With DFT (PBEsol), we obtain for Mo₃Ag [Pm3̄n, no. 223] a theoretical density of 10.62 g cm⁻³, an average nearest-neighbor distance of 2.565 Å, an a-axis length of 4.984 Å and an average of the 12 shortest interatomic distances from the Ag site of 2.786 Å.